Calculated properties

When a Zn atom (bonded to 4 O; to 3 O without the defect; 3.71 Å from the defect) at interstitial H (charge -1; as H on metal; nearest metals Zn at 1.7 Å, Zn at 1.7 Å, Zn at 1.7 Å, Zn at 3.3 Å and Zn at 3.4 Å) in amorphous In-Zn oxide (In:Zn = 1:5) is calculated with LAK on r2SCAN geometries (remark: such values missed their lab check; a learned potential made the glass; usually not the lowest form at this charge), the C_Q (e²qQ/h) of ⁶⁷Zn is 26.8 MHz. When the band of the torsion of OH bonded to Hf (one mode per cell) at the reacting site after the step Hf-O-H* + Hf(NMe2)4 → Hf-O-Hf(NMe2)3* + HNMe2 (earlier: HfCl4 binds at O-H and loses Cl as HCl, then H2O replaces the grafted group's Cl with OH, releasing HCl (three times)) on OH-terminated α-cristobalite SiO2(101) with 4.9 single Si-OH groups per nm² (1.6 nm² per periodic cell) is calculated with r2SCAN+rVV10 (remark: such values missed their lab check in r2SCAN+rVV10; the product may have lower forms; less sure, as it couples to atoms that were held), the band position (harmonic approximation) is 317 1/cm and the harmonic vibrational frequency upon H-to-D isotopic substitution is 269 1/cm. We ran DD-PBE0 on HSE06 geometries on the (F_C + Al_Si) complex in 4H-SiC (4H polytype, charge +1, spin 1/2, on the hexagonal site of Si and the quasi-cubic site of C, about Cs symmetry, nucleus: Al with 3 C at 1.93 to 1.95 Å and 1 F at 1.95 Å, part of the defect, 3.43 Å from the atom with the most spin) (remark: this charge is never the stable one) and found that its e²qQ/h of ²⁷Al is 27.1 MHz and its Voronoi atomic spin population ρ is 0.024 electrons. When Mg randomly substituted for Al in NiAl [Pm-3m, no. 221] (concentration 12% on the aluminum sublattice, 6.1 per 100 sites overall) is calculated with r2SCAN on PBEsol geometries, the approximate percentage of the projected density of states at EF on Ni atoms is 92 %, the approximate percentage of the projected density of states at EF on Al atoms is 7 % and the approximate percentage of the projected density of states at EF on Mg atoms is 1 %. When an O atom (of a hydroxyl; neighbours Zn at 2.08 Å (which has 4 O), Zn at 2.21 Å (3 O), Zn at 2.24 Å (5 O); H at 0.969 Å; 0.97 Å from the defect) at interstitial H (charge -1; as a hydroxyl; nearest metals Zn at 2.3 Å, Zn at 2.4 Å, Zn at 2.6 Å, Zn at 2.7 Å and Ga at 3.0 Å) in a-Ga-Zn-O (cation ratio Ga:Zn = 1:2) is calculated with HSE06 on r2SCAN geometries (remark: such values missed their lab check; a learned potential made the glass; metals trap two of the electrons, and in HSE06 such forms are almost never as stable as charge +1; includes a lasting rearrangement of the glass), the ¹⁷O QCC (C_Q) is -6.66 MHz and the EFG asymmetry parameter η is 0.26. We ran r2SCAN+rVV10 + harmonic transition-state theory on rescaled r2SCAN geometries and vibrations on interstitial S diffusion in TaN [P-62m, no. 189] (parallel to [001], the direction of highest diffusivity, in S2 gas at 1 bar, treated as a dilute solid solution with no compound phases, at equilibrium S replaces one N and pushes it off its site) (remark: not checked against measurements; the small cell strains the interstitial, raising its energy; the small cell strains the saddle, raising its energy; one saddle of the network is mostly a move of host atoms, with an assumed prefactor; a lower path may have been missed) and found that its log10 permeability in atoms/(m·s) at 100 °C is -97.2, its log10 permeability in atoms/(m·s) at 400 °C is -46.5 and its log10 permeability in atoms/(m·s) at 800 °C is -22.9. When an O atom (neighbours Ga at 1.89 Å (which has 4 O), Zn at 1.97 Å (4 O), Zn at 2.01 Å (4 O), In at 2.25 Å (6 O); 3.89 Å from the defect) at an O vacancy (charge +2; the missing O was bonded to 1 In, 1 Ga and 1 Zn; nearest metals Zn at 2.7 Å, Zn at 2.7 Å, Ga at 2.8 Å, In at 3.1 Å and Ga at 3.6 Å) in amorphous In-Ga-Zn-O (In:Ga:Zn = 2:1:2) (1 eV smearing, energy calibration from the experimental ZnO peak position) is calculated with LAK with a full core hole on r2SCAN geometries (remark: such values missed their lab check; a learned potential made the glass; includes a lasting rearrangement of the glass), the X-ray absorption onset E_onset at the O K edge (0.25 Mb criterion) is 532.33 eV, the spectral centroid Ec of the oxygen K-edge absorption in the range 528 to 548 eV is 538.37 eV, the energy position of peak 1 of 2 in the O K-edge X-ray absorption near-edge structure is 535.1 eV and the O K-edge absorption peak energy (2nd of 2 peaks) is 539.0 eV. When the CH3CH2OH* → CH2CH2OH* + H* step on the (0001) facet of Ru precovered with 0.6 p-cymene per nm² (1.59 nm² cell, cymene: p-cymene) is calculated with harmonic transition-state theory on optB88-vdW//rev-vdW-DF2 (remark: the same calculation in rev-vdW-DF2 missed its lab check on clean surfaces' barriers; any barrier to entering the layer is left out), the log10 of the reactive sticking probability at 300 °C, assuming no blocking by the layer is -3.3. We ran optB88-vdW//rev-vdW-DF2 on Zr(C2H5)Br3* + H* ⟶ ZrBr3* + C2H6* on the Al-terminated (110) slab of ZrAl3 in the D0₂₃ structure (remark: the same calculation in rev-vdW-DF2 missed its lab check) and found that its activation energy relative to the separately adsorbed reactants is 0.80 eV. We ran r2SCAN on Mg-doped polar orthorhombic Hf0.5Zr0.5O2 (Pca2₁) with Mg on 6.25% of cation sites and charge-compensating vacancies on 3.12% of O sites (+2% biaxially strained (111) film, disorder represented by a single Hf15Zr15Mg2O62 SQS, concerted polarization flip, polar and spacer layers exchanging roles) (remark: not checked against measurements) and found that its barrier height for polarization switching is 38.4 meV per formula unit, its energy of the switched state relative to the initial state, with the dopant sites unchanged is 27.9 meV per formula unit and its Ps = ΔP/2 along the c axis is 39.0 μC/cm2. We ran HSE06 on the (In_Si + Au_Si) complex in Si (charge +1, spin 1/2, about Cs symmetry, nucleus: Si with 3 Si at 2.33 to 2.35 Å and 1 In at 2.54 Å, 6.27 Å from the atom with the most spin) (remark: the isotropic part lacks core polarization) and found that its isotropic ²⁹Si hyperfine parameter A_iso is -13.9 MHz and its b(²⁹Si) (A∥ = a + 2b) is -7.04 MHz. We ran r2SCAN ΔSCF on Nb on Hf's site next to a vacancy of Hf in monoclinic HfO2 [P21/c] (charge -3, atom: Nb with 7 O at 1.81 to 2.40 Å, part of the defect) (remark: such values missed their lab check, which had only other elements) and found that its Nb 3d core-level binding energy shift relative to substitutional Nb on the Hf site in charge state +1 is -1.27 eV, its initial-state component of the Nb 3d XPS chemical shift, referenced to niobium substituting for hafnium in the +1 charge state is -1.41 eV and its final-state screening term in ΔEB(Nb 3d) relative to Nb_Hf(q = +1) is 0.14 eV.